DFT results

BaZn2 [#74]
functional: DFT (r2SCAN)
wavelength (dip in reflectance): 730 nm
reflectance (dip in reflectance): 50 %

Ti6AuSb2 [#189]
functional: DFT (r2SCAN)
wavelength (dip in reflectance): 550 nm
reflectance (dip in reflectance): 49 %

Y2IrAl8 [P4/mmm]
functional: DFT (r2SCAN)
wavelength (dip in reflectance): 570 nm
reflectance (dip in reflectance): 54 %

Dy4NiGa12 [Im-3m]
functional: DFT (r2SCAN)
wavelength (dip in reflectance): 700 nm
reflectance (dip in reflectance): 62 %

Sr2ZnGa2 [#12]
functional: DFT (r2SCAN)
wavelength (dip in reflectance): 420 nm
reflectance (dip in reflectance): 48 %

Tb2Al [Pnma]
functional: DFT (r2SCAN)
wavelength (dip in reflectance): 450 nm
reflectance (dip in reflectance): 48 %

Au6Zn [#166]
functional: DFT (r2SCAN)
wavelength (dip in reflectance): 420 nm
reflectance (dip in reflectance): 36 %

Sr2AgAu [#11]
functional: DFT (r2SCAN)
wavelength (dip in reflectance): 460 nm
reflectance (dip in reflectance): 46 %

Li3NdBi2 [P-3m1]
functional: DFT (r2SCAN)
wavelength (dip in reflectance): 540 nm
reflectance (dip in reflectance): 39 %

AuBi2Se [#166]
functional: r2SCAN+rVV10
wavelength (dip in reflectance): 680 nm
reflectance (dip in reflectance): 67 %

HoFeSi [#129]
functional: DFT (r2SCAN)
wavelength (dip in reflectance): 420 nm
reflectance (dip in reflectance): 37 %

ScTe3 [#11]
functional: r2SCAN+rVV10
wavelength (dip in reflectance): 500 nm
reflectance (dip in reflectance): 31 %

Ca2Pd4GeSb3 [#115]
functional: DFT (r2SCAN)
wavelength (dip in reflectance): 440 nm
reflectance (dip in reflectance): 25 %

Y2Ti2Ge2N [#139]
functional: DFT (r2SCAN)
wavelength (dip in reflectance): 420 nm
reflectance (dip in reflectance): 39 %

Sr4CuTi3O12 [Im-3m]
functional: DFT (r2SCAN)
wavelength (dip in reflectance): 540 nm
reflectance (dip in reflectance): 10 %

Ti5Ge3 [#193]
functional: DFT (r2SCAN)
wavelength (dip in reflectance): 390 nm
reflectance (dip in reflectance): 38 %